First-principles data

Pt-Cu compound PtCu3 (space group I4/mmm), (100) facet, thickness t = 9.3 Å | HSE06 (remark: doubtful: it includes the strain energy of another functional's geometry) | γ_surf: 1.6 J m⁻²
Ta-Mo compound TaMo (space group C2/m), (010) facet, thickness t = 9.0 Å | PBEsol | γ_surf: 3.0 J m⁻²
Ta2RuCoSi2 (space group R-3m), (11-20) surface, 5.9 Å film | r2SCAN+rVV10 | γ_surf: 2.4 J m⁻²
(11-20)-oriented AlGeP surface (space group P3m1), thickness t = 7.8 Å | r2SCAN | γ_surf: 1.1 J m⁻²
Ca2PtAs2 (calcium platinum arsenide) (space group C2/m), (110) facet, thickness t = 7.9 Å | HSE06 (remark: doubtful: it includes the strain energy of another functional's geometry) | γ_surf: 1.0 J m⁻²
(111)-oriented L12 MnPd3 surface, thickness t = 11.1 Å | LDA (remark: doubtful: it includes the strain energy of another functional's geometry) | γ_surf: 1.9 J m⁻²
Ni-Cu compound Ni5Cu4 (space group I4/mmm), (001) facet, thickness t = 5.2 Å | PBEsol | γ_surf: 2.3 J m⁻²
TiVRhGa (space group F-43m), (110) surface, 4.3 Å film | r2SCAN+D3(BJ)-ATM | γ_surf: 2.3 J m⁻²
Pt2ZnGa2 (space group P4/mbm), (100) surface, 6.9 Å film | r2SCAN+SOC (remark: doubtful: it includes the strain energy of another functional's geometry) | γ_surf: 1.5 J m⁻²
Mg-Sc-Hf-Fe compound MgScHfFe (space group P4mm), (110) facet, thickness t = 4.3 Å | WC (remark: doubtful: it includes the strain energy of another functional's geometry) | γ_surf: 1.5 J m⁻²
Sr3Cr2O8 (strontium chromium oxide) (space group C2), (100) facet, thickness t = 8.6 Å | LDA (remark: doubtful: it includes the strain energy of another functional's geometry) | γ_surf: 1.0 J m⁻²
RaSnF6 (space group R-3), (11-20) surface, 11.3 Å film | HSE06 (remark: doubtful: it includes the strain energy of another functional's geometry) | γ_surf: 0.2 J m⁻²
La5CoAu2 (space group Pbam), (010) surface, 18.6 Å film | r2SCAN | γ_surf: 0.8 J m⁻²
Ta2WMn (space group P4/mmm), (110) surface, 6.6 Å film | WC (remark: doubtful: it includes the strain energy of another functional's geometry) | γ_surf: 3.2 J m⁻²
Ba-Ir-In compound BaIr4In6 (space group I-42m), (001) facet, thickness t = 9.9 Å | r2SCAN | γ_surf: 1.2 J m⁻²
Y-Ag compound Y4Ag (space group I4/mmm), (101) facet, thickness t = 10.4 Å | SevenNet-l3i5 (machine-learned potential) | γ_surf: 0.7 J m⁻²
Hf6CuZn5 (space group Immm), (001) surface, 13.8 Å film | PBEsol | γ_surf: 2.0 J m⁻²
Th-Pt-Al compound ThPtAl (space group P-62m), (10-10) facet, thickness t = 12.5 Å | PET-OMat-S (machine-learned potential) | γ_surf: 1.3 J m⁻²
Gd-Au-Sn compound GdAuSn (space group P6_3mc), (10-10) facet, thickness t = 4.0 Å | r2SCAN | γ_surf: 1.2 J m⁻²
SrBe2PAs (space group I4mm), (100) surface, 7.4 Å film | HSE06 (remark: doubtful: it includes the strain energy of another functional's geometry) | γ_surf: 0.7 J m⁻²
Mg-Ta-Rh compound MgTaRh2 (space group P4/mmm), (110) facet, thickness t = 4.3 Å | r2SCAN (remark: doubtful: it includes the strain energy of another functional's geometry) | γ_surf: 1.8 J m⁻²
Pt-Au-Ga compound Pt2AuGa2 (space group P4/mbm), (100) facet, thickness t = 14.8 Å | r2SCAN | γ_surf: 1.2 J m⁻²
Mo5Pt4 (space group I4/mmm), (110) surface, 17.7 Å film | LDA (remark: doubtful: it includes the strain energy of another functional's geometry) | γ_surf: 2.8 J m⁻²
(010)-oriented Cu2HgSiSeTe3 surface (space group Cm), thickness t = 12.8 Å | OFR2 (remark: doubtful: it includes the strain energy of another functional's geometry) | γ_surf: 0.5 J m⁻²
Hf2Co3Ge (hafnium cobalt germanide) (space group P6_3/mmc), (10-10) facet, thickness t = 8.6 Å | r2SCAN | γ_surf: 2.6 J m⁻²
IrGaGe2 (iridium gallium germanide) (space group Cmcm), (110) facet, thickness t = 10.7 Å | vdW-DF3-opt2 (remark: doubtful: it includes the strain energy of another functional's geometry) | γ_surf: 1.3 J m⁻²
strontium carbonate (SrCO3) (space group Ama2), (110) facet, thickness t = 5.4 Å | PBEsol | γ_surf: 0.4 J m⁻²
Sc-Rh-Zn-Sn compound Sc2Rh4ZnSn (space group R-3m), (10-10) facet, thickness t = 5.1 Å | HSE06 (remark: doubtful: it includes the strain energy of another functional's geometry) | γ_surf: 2.0 J m⁻²
La3Pt2Ge4 (lanthanum platinum germanide) (space group C2/m), (010) facet, thickness t = 6.5 Å | MACE-MPA-0 (machine-learned potential) | γ_surf: 1.1 J m⁻²
Au3Sn2Sb (gold tin antimonide) (space group C2/c), (001) facet, thickness t = 9.5 Å | PBEsol | γ_surf: 0.7 J m⁻²
(001)-oriented Cu2HfSSe2 surface (space group C2/m), thickness t = 19.9 Å | r2SCAN+D3(BJ) (remark: doubtful: it includes the strain energy of another functional's geometry) | γ_surf: 0.6 J m⁻²
(110)-oriented B2NP surface (space group Pmc2_1), thickness t = 10.0 Å | PBEsol | γ_surf: 0.6 J m⁻²